Simulation summary

| compound | symmetry | case | method | result |
|---|---|---|---|---|
| ScAlN2(11-20) surface | P3m1, #156 | slab thickness = 8.3 Å | DFT (LDA) | CBM depth below vacuum 2.18 eV |
| palladium diarsenide (PdAs2) | I4/mmm, #139 | neutral As vacancy (V_As), 27-atom supercell | PBE+D3(BJ) | average nearest-neighbor outward relaxation at the defect site -0.077 Å; displacement d_max of the most displaced host atom 0.157 Å |